Calculated properties

ordered Cd₀.₇₅Zn₀.₂₅Se₀.₂₅Te₀.₇₅ [No. 160], at 1.5 gigapascals; hybrid DFT (HSE06); theoretical electronic band gap 1.29 eV
KLi2BN2 [I4/mmm]; RPBE; cell volume per atom 12.6 A^3/atom
ZrSnO₄ [No. 5], +0.5% (001) biaxial strain; DFT (PBEsol); effective mass of electrons 0.79 m0
ordered Ge₀.₅Si₀.₅O₂ [No. 65], (001)-plane biaxial strain: +2.4%, cell clamped out of plane; DFT (PBEsol) (remark: without LO-TO splitting); highest-frequency Γ mode without LO–TO splitting 814 cm^-1
CdTe₂ [No. 205]; rSCAN; harmonic mean of the directional hole effective masses 0.324 m0
Li₄Mg [No. 12]; rev-vdW-DF2; cell volume per atom 20.5 A^3/atom
NiCo₂S₄ [No. 227], +3% uniaxial deformation along [001], cell otherwise fixed; DFT (PBEsol); theoretical electronic band gap 0.00 eV [experiment: unstrained NiCo2S4 (spinel, Fd-3m): band gap 0 eV (metallic, no gap)]
WS2, sheet; DFT (PBE); theoretical min. direct gap 1.816 eV
Na₅PF₂ [No. 123], at 3 gigapascals; r²SCAN+D3(BJ); cell volume per atom 17.3 A^3/atom
Co₂Ir [No. 139]; DFT (PBEsol); cell volume per atom 11.8 A^3/atom
ZnCr₂O₄ [No. 227], +1.2% (001) biaxial strain; DFT (r2SCAN) (remark: not the ground state); net magnetic moment μ 0.86 μB per atom
CoNi4Si10 [Immm]; MACE-MPA-0 (machine-learned potential); cell volume per atom 13.3 A^3/atom
MgPbSe2 [R3m]; HSE06@PBE; theoretical electronic band gap 1.65 eV
ScInO₃ [No. 161], -1.5% (0001) biaxial strain; optB88-vdW; theoretical electronic band gap 2.80 eV
ordered In₀.₆₂₅Ga₀.₃₇₅N [No. 81], +0.5% (001) biaxial strain; GFN1-xTB (tight binding); cell volume per atom 15.5 A^3/atom
SiC7 [P-43m]; PET-MAD-S 1.6 (machine-learned potential); compression modulus 361 GPa
FeAu₇ [No. 229]; DFT (r2SCAN); formation energy 0.12 eV atom⁻¹
ordered CuCl₀.₅Br₀.₅ [No. 156]; hybrid DFT (HSE06); theoretical min. direct gap 2.301 eV
SiWO5 [I4mm], at 15 GPa; HSE06@PBE; theoretical electronic band gap 3.67 eV
In2Al3As5 [R3m]; DFT (PBEsol); cell volume per atom 24.9 A^3/atom
ErNbMo₂ [No. 10], at the lattice parameters of ZrNbMo₂; DFT (PBEsol); theoretical electronic band gap 0.00 eV
CoNi₃Si₈ [No. 12], -1% (100) biaxial strain; DFT (PBEsol); density of states N(E) averaged over approximately E_F ± 0.4 eV 0.194 states/eV per atom; energy difference ΔE with respect to the unstrained lattice 2.873 meV atom⁻¹; mean in-plane normal stress in the tension-positive convention -3.605 GPa
ordered AlAs₀.₅Sb₀.₅ [No. 8], Cm atomic arrangement with 61% mixed pairs; DFT (r2SCAN); harmonic mean of the directional hole effective masses 0.222 m0
KTlAl₂H₈ [No. 65]; vdW-DF-cx (remark: without LO-TO splitting); highest-frequency Γ mode without LO–TO splitting 1786 cm^-1